{"compound": "ilmenite-type NaMnCl3", "method": "HSE", "remark": "doubtful", "mean electron mass [electron masses]": 3.06}
{"compound": "Be1 Cl6 Sb1 Tl1", "space_group": "P3", "method": "LDA", "mean electron mass [electron masses]": 1.29}
{"compound": "Br2 Cd1 I4 In1 Rb1", "space_group": "C2", "method": "HSE", "mean electron mass [electron masses]": 0.56}
{"compound": "Cd2Zn3Se2Te3", "space_group": "Cm", "method": "PBEsol+D3", "mean electron mass [electron masses]": 0.07}
{"compound": "Al8 Bi3 P5", "space_group": "Pm", "method": "HLE17", "mean electron mass [electron masses]": 0.15}
{"compound": "Cu2HPS4", "space_group": "P1", "method": "GGA-PBEsol", "mean electron mass [electron masses]": 0.49}
{"compound": "In6 S2 Se3 Te1", "space_group": "Cm", "method": "r²SCAN", "mean electron mass [electron masses]": 0.14}
{"compound": "O1 Tl2", "space_group": "R-3m", "method": "r2SCAN+rVV10", "mean electron mass [electron masses]": 0.18}